Simulation summary

According to r²SCAN+SOC, a (0 0 1) slab of monoclinic lanthanum gallium germanide (La₃Ga₂Ge₄) (C2/m, #12) (8.5 Å thick film) (remark: doubtful: it includes the strain energy of another functional's geometry) has a surface energy γ of 0.63 J/m^2. At the EV93 level, a neutral Rh-on-Hf antisite in HfRhGe (P31m) (27-atom cell) shows a N(E) within ~0.4 eV of EF of 0.541 states/eV per atom. At the HSEsol level, a (1 1 0) slab of tetragonal Zr₅Zn intermetallic (P4/mmm, #123) (6.7 Å thick film) shows a N(E) within ~0.2 eV of EF of 1.143 states/eV per atom. According to r2SCAN, substitutional Cl on the O site (ClO) (next to 2 Cd, 2 Mg and 2 Zn) in orthorhombic magnesium cadmium zinc oxide (MgCdZn₂O₄) (Cmmm, #65) (1 in every 16 substituted) has an a-axis length of 6.516 Å, a b of 8.634 Å, a cell length c of 3.225 Å, an average distance from the impurity site to the 6 nearest atoms of 2.534 Å and a volumetric strain based on volume per atom of 8.461 %. According to RPA@r²SCAN, V3MoN4 (P-6m2) has a formation enthalpy of -0.99 eV atom⁻¹. According to r2SCAN, the B20 iron monosilicide(0 0 1) surface (8.8 Å thick film) has a nearest-neighbor distance averaged over all atoms of 2.297 Å, a slab thickness d between the centres of the outermost atoms of 7.624 Å and a shortest interatomic distance of 2.261 Å. At the r2SCAN level, a neutral Au vacancy (VAu) (site 1 of 5) in orthorhombic ordered Ba₀.₅Ca₀.₅Au₅ (Pmmm, #47) (simulation box of 24 atoms) shows a N(E) within ~0.4 eV of EF of 0.327 states/eV per atom. At the PBEsol level, a neutral C interstitial in Ir7Zn (Fm-3m) (32-atom cell, Ir-rich) (remark: doubtful) shows a formation enthalpy of 1.42 eV. At the r²SCAN+SOC level, substitutional Au on the Al site (AuAl) (site 4 of 4) in monoclinic Mo₃Al₈ intermetallic (C2/m, #12) (1 in every 24 substituted) shows a N(E) within ~0.4 eV of EF of 0.286 states/eV per atom. At the HSE06 level, a (1 1 0) slab of triclinic AuCuSn₃ intermetallic (P-1, #2) (7.6 Å thick film) shows a N(E) within ~0.2 eV of EF of 0.295 states/eV per atom. At the HSE06 level, monoclinic ordered Sr₀.₂Ca₀.₈S (C2/m, #12) shows an a-axis length of 13.53 Å, a b of 4.077 Å, a cell length c of 9.996 Å, a calculated density of 2.825 g/cm3, a nearest-neighbor distance averaged over all atoms of 2.846 Å and a lattice angle β of the conventional cell of 119.5 degrees. According to HSE12s, the B19 AuTi(1 0 0) surface (18.4 Å thick film) (remark: doubtful: the cells may be in different spin or electronic states, so their differences needn't come from the stated change) has a WF of 3.97 eV. According to HSE06, neutral H in an interstitial position (Hᵢ) in monoclinic Sn₂Se₃ (tin sesquiselenide) (Cc, #9) (simulation box of 30 atoms) has a theoretical maximum gap around the Fermi energy of 1.048 eV and a theoretical energy separation between the highest filled and lowest empty states of 0.000 eV. At the HISS level, a (11-20) slab of hexagonal NbAu₂ intermetallic (P6/mmm, #191) (4.6 Å thick film) shows a theoretical band gap Eg of 0.00 eV. According to PBEsol, the (001) surface of Nb4SnSe8 (F-43m) (10.5 Å film) has a surface energy γ of 0.33 J/m^2. At the HSE06+D3(BJ) level, monoclinic zirconium tin titanium telluride (ZrSn₂TiTe₈) (C2/m, #12) (remark: doubtful: it includes the strain energy of another functional's geometry) shows a formation enthalpy of -0.46 eV atom⁻¹. According to HSE06, a neutral Nb vacancy (VNb) (site 2 of 3) in monoclinic titanium niobium oxide (TiNbO₄) (Cm, #8) (36-atom cell, chemical potentials of the pure elements) (remark: doubtful: it includes the strain energy of another functional's geometry) has a formation enthalpy of 1.61 eV. At the HISS level, substitutional Al on the Ge site (AlGe) in a sheet of GeO (germanium(II) oxide) (6.25% Al doping) (remark: doubtful) shows an electron affinity (EA) of 2.80 eV. At the PBEsol level, MnPd5 (Amm2) shows a N(E) within ~0.4 eV of EF of 1.264 states/eV per atom and a maximum spin magnetic moment on a single atom of 3.913 Bohr magnetons. According to HISS, a (001) slab of Li₂CuSn₂ intermetallic (ca. 10 Å thick) has a N(E) within ~0.2 eV of EF of 0.431 states/eV per atom. According to BEEF-vdW, a (1 0 0) slab of tetragonal HfNbPd intermetallic (P4/nmm, #129) (6.8 Å thick film) (remark: doubtful: it includes the strain energy of another functional's geometry) has a surface energy γ of 2.24 J/m^2. At the PBEsol+DMFT level, a (1 0 0) slab of tetragonal vanadium molybdenum tantalum oxide (VMoTaO₆) (P-42₁m, #113) (9.5 Å thick film) shows a largest persistent d-electron local moment in the paramagnet of 0.948 Bohr magnetons and a largest equal-time local magnetic moment of any d shell of 1.792 Bohr magnetons. According to HSE06, a neutral In vacancy (VIn) (site 4 of 5) in monoclinic indium aluminum arsenide (In₅AlAs₆) (Pm, #6) (24-atom cell, chemical potentials of the pure elements) (remark: doubtful: it includes the strain energy of another functional's geometry) has a formation enthalpy of 4.35 eV. At the r²SCAN+SOC level, tetragonal CdMgSSe (P4/mmm, #123) shows a theoretical band gap Eg of 0.15 eV.